First-principles data

crystal & symmetry & case & functional & remark & result \\
\hline
hexagonal Ti3C2Ge & P63/mmc & +0.8% equibiaxial strain in (0001) & SevenNet-l3i5 (machine-learned potential) & - & energy relative to the unstrained cell 1.757 meV/atom; mean in-plane stress, positive in tension 2.781 GPa \\
AlB2-type ZrB2 & - & under +3% shear between [0001] and [1-100] & PET-MAD-S 1.6 (machine-learned potential) & - & energy relative to the unstrained cell 5.997 meV/atom; shear stress 6.488 GPa \\
tetragonal PdPt3 & I4/mmm & +3% equibiaxial strain in (001) & r2SCAN meta-GGA & doubtful & energy relative to the unstrained cell 10.77 meV/atom \\
monoclinic SnSr2I6 & C2/m & +1.5% equibiaxial strain in (001) & DFT-LDA & - & energy relative to the unstrained cell 1.786 meV/atom; mean in-plane stress, positive in tension 0.428 GPa \\
tetragonal MgC2 & P42/mnm & -0.5% equibiaxial strain in (001) & r2SCAN meta-GGA & - & energy relative to the unstrained cell 0.454 meV/atom; mean in-plane stress, positive in tension -1.179 GPa \\
tetragonal ZnAgPO4 & I-4 & +1.6% equibiaxial strain in (001) & PBEsol+U & - & energy relative to the unstrained cell 1.169 meV/atom; mean in-plane stress, positive in tension 0.847 GPa \\
B5PAsSb3 & R3m & +0.75% biaxial strain in the (10-10) plane & CHGNet 0.3.0 (machine-learned potential) & - & energy relative to the unstrained cell 0.793 meV/atom; mean in-plane stress, positive in tension 1.034 GPa \\
tetragonal Al4P3As & P-4m2 & +1% equibiaxial strain in (001) & DFT (PBEsol) & - & energy relative to the unstrained cell 1.553 meV/atom; mean in-plane stress, positive in tension 1.175 GPa \\
monoclinic ZnAg2SiO4 & Pc & +1% [001] uniaxial strain & SG4 & - & energy relative to the unstrained cell 0.150 meV/atom; uniaxial stress, positive in tension 0.430 GPa \\
rhombohedral NbLaBa2O6 & R-3 & -1.6% equibiaxial strain in (0001) & r2SCAN meta-GGA & - & energy relative to the unstrained cell 5.632 meV/atom; mean in-plane stress, positive in tension -3.467 GPa \\
SiGe & P-6m2 & +3.6% shear strain between [0001] and [11-20] & DFT-LDA & - & energy relative to the unstrained cell 4.094 meV/atom; shear stress 1.753 GPa \\
orthorhombic Au2Pd3Zr & Cmmm & +1% equibiaxial strain in (001) & EAM (force field) & - & energy relative to the unstrained cell 0.438 meV/atom; mean in-plane stress, positive in tension 0.390 GPa \\